Calculated properties

HSE predicts that germanium-site magnesium (MgGe) in α-quartz GeO2 (energetically preferred configuration in each charge state) (remark: a doubtful state; the supercell may bias an open shell's anisotropy; not checked against measurements) has a Fermi level above E_V at which the stable charge state changes between 0 and -1, for a hydrostatic volume change of -1.5% of 2.369 eV, a Fermi level above E_V at which the stable charge state changes between 0 and -1, for a hydrostatic volume change of +1.5% of 2.250 eV, an ε(0/-1) − E_VBM at -2% biaxial (001) strain of 2.539 eV, an ε(0/-1) − E_VBM at +2% biaxial (001) strain of 2.040 eV, a defect level E(0/-1) − E_v in the most stable orientation, uniaxially stressed along [100] to -1% strain of 2.431 eV and a defect level E(0/-1) − E_v in the most stable orientation, uniaxially stressed along [100] to +1% strain of 2.332 eV.

HSE gives the aluminum–nitrogen complex (AlY–NO) in cubic Y2O3 (Ia-3) (energetically preferred configuration in each charge state) (remark: the supercell may bias an open shell's anisotropy; not checked against measurements) a Fermi level above E_V at which the stable charge state changes between 0 and -1, for a hydrostatic volume change of -1.5% of 2.797 eV, a Fermi level above E_V at which the stable charge state changes between 0 and -1, for a hydrostatic volume change of +1.5% of 2.788 eV, a (0/-1) transition level above the valence band maximum under -2% biaxial (001) in-plane strain, for the lowest-energy orientation of 2.813 eV, a (0/-1) transition level above the valence band maximum under +2% biaxial (001) in-plane strain, for the lowest-energy orientation of 2.714 eV, a defect level E(0/-1) − E_v in the most stable orientation, uniaxially stressed along [110] to -1% strain of 2.809 eV and a defect level E(0/-1) − E_v in the most stable orientation, uniaxially stressed along [110] to +1% strain of 2.772 eV.